DFT results

crystal & symmetry & case & method & remark & result \\
\hline
rutile TiO$_2$ & - & Au substituting for Ti, spin moment 1 μB at q = 0, 0 μB at q = -1, metastable structure at q = 0 and -1 & DFT-HSE06 & one charge is never the lowest (negative U); depends on the cell's size; the host also self-traps holes; a lower state was found; such barriers missed their lab check, and real ones can be far lower & classical hole capture barrier at charge -1 from the configuration coordinate diagram 0.17 eV; nonradiative hole capture barrier in the Marcus approximation, charge state -1 before capture 0.17 eV \\
monoclinic HfO$_2$ & - & C substituting for O paired with Sn substituting for Hf, O site with 3 Hf ligands, mean bond length 2.08 Å, net spin moment 2 μB when the charge is 0 and 1 μB when it is -1, metastable geometry at charge -1 & DFT-HSE06 & one charge is never the lowest (negative U); the spin is unsure; such barriers missed their lab check, and real ones can be far lower & classical electron trapping barrier from configuration-coordinate potential energy curves, defect charge 0 before capture 0.53 eV; Marcus barrier height for electron trapping at the defect with charge 0 0.55 eV \\
wurtzite ZnO & P63mc & Ni on Zn's site, net spin 3 μB at charge +1 and 2 μB at charge 0 & DFT-HSE06 & from an extrapolated curve; such barriers missed their lab check, and real ones can be far lower & classical electron trapping barrier from configuration-coordinate potential energy curves, defect charge +1 before capture 0.09 eV; classical hole capture barrier at charge 0 from the configuration coordinate diagram 0.01 eV \\
wurtzite AlN & P63mc & Ca on Al's site next to a vacancy of N, net spin 1 μB at charge -1 and 0 μB at charge -2 & DFT-r2SCAN & a lower electronic state was found; such barriers missed their lab check, and real ones can be far lower & classical electron trapping barrier from configuration-coordinate potential energy curves, defect charge -1 before capture 0.09 eV; Marcus barrier height for electron trapping at the defect with charge -1 0.09 eV \\
4H-SiC & P6$_3$mc & Mg substituting for Si paired with a C self-interstitial, Si k-site, spin moment 1 μB at q = +1, 0 μB at q = 0, not the ground-state structure at q = +1 but a metastable one & DD-r²SCAN & from an extrapolated curve; such barriers missed their lab check, and real ones can be far lower & classical hole capture barrier at charge 0 from the configuration coordinate diagram 0.01 eV \\
ordered Hf$_{0.5}$Zr$_{0.5}$O$_2$ & Pc & Sb substituting for Hf, spin state with total moment 1 μB for defect charge -2 and 0 μB for defect charge -3, metastable form of the defect at charge -3 & DFT-HSE06 & one charge is never the lowest (negative U); the same atoms are lower as another defect; such barriers missed their lab check, and real ones can be far lower & classical electron trapping barrier from configuration-coordinate potential energy curves, defect charge -2 before capture 0.14 eV \\
diamond cubic Si & Fd$\bar{3}$m & substitutional Al atom paired with a substitutional Ga atom, spin magnetic moments of 1 and 0 μB in charge states -1 and -2, respectively & DD-r²SCAN & the pair isn't bound at some charges; such barriers missed their lab check, and real ones can be far lower & classical electron trapping barrier from configuration-coordinate potential energy curves, defect charge -1 before capture 0.00 eV; Marcus barrier height for electron trapping at the defect with charge -1 0.00 eV; nonradiative hole capture barrier in the Marcus approximation, charge state -2 before capture 0.69 eV \\